{"compound": "La8Sc2In", "space_group": "C2/m", "method": "r²SCAN", "C11 [GPa]": 56.5, "C12 [GPa]": 21.9, "C13 [GPa]": 11.6, "C22 [GPa]": 47.1, "C23 [GPa]": 20.2, "C33 [GPa]": 58.2}
{"compound": "C8H22Al2F2N2O8P2", "space_group": "P-1", "method": "r2SCAN+rVV10", "C45 [GPa]": -1.3, "C46 [GPa]": -0.8, "C56 [GPa]": 1.2}